Compound	Symmetry	Case	Functional	Remark	Result
surface reaction SiN(CH3)2* + H* → HN(CH3)2* + Si* at the Si-terminated HfSi(210) facet (axis convention b < c < a)	-	-	harmonic transition-state theory on RPBE//rev-vdW-DF2	-	log10 k_fwd (s⁻¹ per site, unit coverages) at 200 °C -2.4; log10 k_fwd (s⁻¹ per site, unit coverages) at 300 °C 0.4; log10 k_fwd (s⁻¹ per site, unit coverages) at 400 °C 2.3; log10 of the reverse reaction rate per site in s⁻¹ at unit coverages and 300 °C -2.4
lone F atom on freestanding monolayer h-BN hosting a 21.8° tilt boundary of 5–7 rings with homonuclear B–B bonds	-	the relaxed defect's two sides differ, and one is called the upper, where it lands from above	r2SCAN+rVV10	-	height above the mid-plane of the sheet 1.85 Å; Bader net charge Q_F -0.83 e; local magnetic moment of F (PAW sphere) 0.09 μ_B; nearest-neighbor distance from guest F to sheet B 1.40 Å; maximum atomic displacement Δr_max within the membrane 0.50 Å; net magnetic moment 1 μ_B
electron-impact ionization of the gaseous pyridine adduct of Pt(CO)3 with loss of neutral pyridine, giving Pt(CO)3⁺ and 2 electrons	-	py: pyridine	ωB97M-V//ωB97X-D3(BJ)	not checked against measurements	thermochemical threshold Eth(0 K) 8.69 eV
protolytic ligand substitution of Co(CH2CHCH2)(CO)3(g) with HN(CH3)2(g) that produces Co(N(CH3)2)(CO)3(g) and releases CH3CHCH2(g)	-	-	r2SCAN-D4//ωB97X-D3(BJ)	the same calculation in ωB97M-V missed its lab check on activation energies	ΔH‡ (298 K, triplet path, vs. separated reactants) 157.4 kJ/mol
β-Ga2O3	-	substitutional calcium on the gallium site, charge 0, spin 1/2, on the Ga site with 6 O at a mean 2.00 Å, about C1 symmetry, nucleus: Ga with 6 O at 1.94 to 2.08 Å, 4.41 Å from the atom with the most spin	HSE06	the isotropic part lacks core polarization	A_iso(⁶⁹Ga) -8.39 MHz; dipolar hyperfine coupling T(⁶⁹Ga) (A∥ = A_iso + 2T) 0.71 MHz
reaction AlH(EtCp)* → AlH* + (EtCp)* on Al/Ir-terminated IrAl(110)	-	-	harmonic transition-state theory on optB88-vdW//rev-vdW-DF2	the same calculation in rev-vdW-DF2 missed its lab check on barriers; an adsorbate's ring lies on the surface, and has nearly left its metal	log10 of the forward rate constant in s⁻¹ at 200 °C 9.8; log10 of the forward rate constant in s⁻¹ at 300 °C 10.5; log10 of the forward rate constant in s⁻¹ at 400 °C 10.9
diamond-cubic Ge	Fd-3m	Bi on Ge's site next to P on Ge's site, at the measured lattice, charge +1, spin 1/2, about Cs symmetry, nucleus: Ge with 3 Ge at 2.42 to 2.44 Å and 1 Bi at 2.70 Å, 4.52 Å from the atom with the most spin, mean of 2 alike	r2SCAN on HSE06 geometries	this charge is never the stable one; the isotropic part lacks core polarization	isotropic ⁷³Ge hyperfine constant -18.4 MHz; b(⁷³Ge) (hyperfine tensor with A∥ = a + 2b) -4.64 MHz
bare Ru(0001)	-	band of the Ru-C stretch of CH bonded to two C and Ru (mixed with the skeletal bend at CH bonded to two C and Ru; the higher in wavenumber of 2 such; one mode per cell) at the reacting site after the step RuCp2 → Ru(C5H5)* + C5H5*, 1.0 nm² cell	PBEsol	the product may have lower forms	average length of the stretching bonds 2.142 Å
ordered Ga0.5Al0.5Sb	P-4m2, No. 115	substitutional erbium on the aluminum site, an ordered alloy	HSE06	-	only stable charge state 0.00 e
B/Gd co-doped zinc-blende AlN (16.7% B and 16.7% Gd, as fractions of cation sites)	-	stress-free, one quasi-random Al32B8Gd8N48 cell	r²SCAN	not checked against measurements	lattice parameter a 4.440 Å
a Ge dangling bond (backed by two Ge and one O) near the interface of GeO2 on Ge(001)	-	0.9 Å into the Ge from interface 1, total charge 0, reaction: Ge• + HF → Ge-F + H	r2SCAN+rVV10	one path at one site in one model; a route with other bond changes is lower; an end point may not be fully relaxed; more than one step, with one saddle converged; the path dips below its start; not checked against measurements	forward barrier height 1.55 eV
In-Ga-Zn oxide (amorphous, 2:1:3 metal atomic ratio)	-	Zn atom (bonded to 4 O; 2.80 Å from the defect) at an O vacancy (charge +2; the missing O was bonded to 2 In and 1 Zn; nearest metals In at 2.3 Å, In at 2.5 Å, Zn at 2.8 Å, Ga at 2.9 Å and Ga at 3.0 Å)	HSE06 on r2SCAN geometries	such values missed their lab check; a learned potential made the glass; the sign means little, as η is near 1	⁶⁷Zn quadrupolar coupling constant C_Q -37.1 MHz
Ir(CH2CHCH2)3(ads) → Ir(CH2CHCH2)2(CH2CCH2)(ads) + H(ads) on Ir(111) at a CH3C precoverage of 5.0 nm⁻²	-	1.61 nm² cell	rev-vdW-DF2	this method missed its lab check on clean surfaces' barriers; the barrier may be too low, as DFT didn't follow the whole path; it binds differently on the clean surface; the clean surface's cell may differ in width	change in transition-state energy from the clean surface, with both energies relative to the gas 0.77 eV
amorphous In-Ga-Zn oxide (In:Ga:Zn = 2:1:1)	-	O atom (bonded to 2 In, 1 Ga and 1 Zn; 2.71 Å from the defect) at interstitial H (charge -1; as a hydroxyl; nearest metals Ga at 2.4 Å, In at 2.5 Å, Ga at 2.7 Å, Zn at 2.7 Å and In at 2.7 Å)	r²SCAN	such values missed their lab check; a learned potential made the glass; metals trap two of the electrons, and in HSE06 such forms are almost never as stable as charge +1; includes a lasting rearrangement of the glass	¹⁷O quadrupolar coupling constant C_Q 1.84 MHz; ηQ 0.27
In-Ga-Zn oxide (amorphous, 1:3:2 metal atomic ratio)	-	Zn atom (bonded to 4 O; 2.81 Å from the defect) at an O vacancy with one H 2.6 Å away (charge -1; as H on metal; the missing O was bonded to 1 Ga and 3 Zn; the metals nearest to the vacant site are Ga at 1.5 Å, Zn at 1.7 Å, Zn at 1.8 Å, Zn at 3.0 Å and Ga at 3.3 Å)	r²SCAN	such values missed their lab check; a learned potential made the glass; metals trap two of the electrons, and in HSE06 such forms are almost never as stable as charge +1	⁶⁷Zn quadrupolar coupling constant C_Q 39.5 MHz; ηQ 0.70
unmodified palladium (111)	-	ordered monolayer of the amine C12H27N (R-NH2 → RNH2*, R = dodecyl), 5.09 molecules per nm², 1 per cell	rev-vdW-DF2	this kind of calculation missed its lab check; r2SCAN+rVV10's magnetism here may be an artefact; such tilts were far too large	tail tilt angle θ from the surface normal 32 degrees
an N dangling bond (backed by two Si) near the interface of Si3N4 on GaN(1-100)	-	3.1 Å into the amorphous Si3N4 from interface 1, total charge 0, reaction: N• + H2 → N-H + H	r²SCAN	one path at one site in one model; not checked against measurements	initial-state energy relative to the isolated neutral dangling bond and gas-phase H2 0.84 eV; relative energy of the transition state (zero: separated neutral dangling bond and H2 gas molecule) 1.13 eV; final-state energy relative to the isolated neutral dangling bond and gas-phase H2 0.29 eV; reaction energy ΔEr with non-interacting reactants and non-interacting products 0.35 eV
ZnInGaO4	R3m, No. 160	substitutional iron on the indium site, ordered model, charge +1, 4 unpaired electrons	HSE06	its small supercell probably lowers the symmetry	dNN(Fe–O) 1.93 Å; bond-stretching force constant k between Fe and its nearest O neighbor 4.1 eV/Å²; 2nd to 3rd shortest Fe–O interatomic distance 1.94 Å; Fe–O stretching force constant for the 2nd to 3rd nearest O atoms 3.7 eV/Å²; 4th shortest Fe–O interatomic distance 1.96 Å; k_stretch(Fe–O) for the 4th nearest O 3.1 eV/Å²
NO adsorbed on Si(110), with one H on each top Si atom	-	coverage 0.80 per nm², reacted: its N on 2 Si, inserted into a surface bond, and in the surface 1 Si-Si bond opened	rev-vdW-DF2//r2SCAN+rVV10	not checked against measurements; other products may be lower	adsorption energy of the reacted state relative to the gas-phase molecule (negative if exothermic) -0.81 eV
In-Ga-Zn oxide (amorphous, 3:1:2 metal atomic ratio)	-	Zn atom (bonded to 5 O; 2.78 Å from the defect) at interstitial H (charge +1; as a hydroxyl; nearest metals In at 2.5 Å, Ga at 2.5 Å, In at 2.6 Å, In at 2.7 Å and Zn at 2.8 Å)	r²SCAN	such values missed their lab check; a learned potential made the glass	⁶⁷Zn quadrupolar coupling constant C_Q 25.5 MHz; ηQ 0.20
a-In-Ga-O (cation ratio In:Ga = 2:1)	-	In atom (bonded to 6 O; to 7 O without the defect; 2.16 Å from the defect) at an O vacancy (charge +2; the missing O was bonded to 2 In and 1 Ga; nearest metals Ga at 2.0 Å, In at 2.2 Å, In at 2.6 Å, In at 3.0 Å and Ga at 3.4 Å)	r²SCAN	not checked against measurements; a learned potential made the glass; without the cell's charged background, about 0.2 eV higher per unit of positive charge; with the core hole its sign may differ	initial-state contribution to the In 1s binding energy shift from the average over In atoms in the defect-free film 0.08 eV; In 1s BE shift (initial state only, same atom, defective minus pristine) 0.00 eV
HfZrO4	Pc	Mn on Hf's site, polar orthorhombic phase, Hf and Zr in alternate (001) planes, charge 0, spin 3/2, about C1 symmetry, nucleus: O with 1 Mn at 1.92 Å, 1 Hf at 2.23 Å and 1 Zr at 2.24 Å, 1.92 Å from the atom with the most spin	r2SCAN on HSE06 geometries	in a test radical the isotropic part was over 25% off the all-electron value	¹⁷O Fermi contact term -1.85 MHz; anisotropic part b of the ¹⁷O hyperfine interaction (A∥ = a_iso + 2b) 4.35 MHz
TaN	P-62m, No. 189	boron interstitial defect, most stable site, B takes a site of N and pushes that atom out, B next to 1 N, host N displaced off the lattice sites	r²SCAN	-	smallest ħω of the three localized B modes in a rigid host lattice 71 meV; B LVM energy (middle of 3 modes, fixed host) 95 meV; highest B vibrational frequency ħω in the rigid-lattice approximation 102 meV
Zn_4/ML-MoSe2 (ML = monolayer)	-	lowest flat-lying form	r2SCAN+rVV10	-	min. d(Zn–Zn), intracluster 2.59 Å; shortest interatomic distance to Se in the surface 2.96 Å; net Bader charge of the cluster 0.40 e; net Hirshfeld spin moment of the cluster 0.0 μ_B; adhesion energy of the cluster to the support, without cluster relaxation energy (positive = attractive) 1.28 eV